When a surface Ru atom (bonded to 9 Ru, and to O of the adsorbate; 0.1 Å above the adsorbate-free surface's top heavy atom; one of 2 alike) beside intact adsorbed MoO2Cl2 on clean (0001) surface of ruthenium (adsorbate coverage of 0.99 per nm²) is calculated with r2SCAN+rVV10 (remark: partly dissociated, with a bond stretched by over 18%; at best metastable, as a reacted form is lower), the minimum Ru–Ru bond length is 2.61 Å, the Ru-Ru bond length (max) is 2.81 Å and the d(Ru–O_ads) is 2.08 Å.